r2SCAN run on KCa14B5N15 in P4/m finished: ΔH_f = -1.16 eV/atom
r²SCANh run on Zn16Sn15TeO48 in P1, no. 1 finished: ΔH_f = -1.71 eV/atom
r²SCAN+rVV10 run on NiIrGa2 in P2_1, no. 4 finished: ΔH_f = -0.42 eV/atom
r²SCAN+rVV10 run on SrLa2Y5NiBi6S2 in P6_3mc, no. 186 finished: ΔH_f = -1.36 eV/atom